metal-ferroelectric-metal stack of (001)-oriented P4mm PbTiO3 and Rh(001) electrodes at zero bias, 17 cation planes thick, ending in TiO2, fcc Rh strained to fit the film, abrupt single-domain model / PBEsol on r2SCAN+rVV10 geometries (remark: not checked against measurements; carriers spilled into the film in r2SCAN+rVV10, so barriers and fields reflect a pinned band edge, not the interface) / E_z in the film (+z along the out-of-plane polarization): -2.5 MV/cm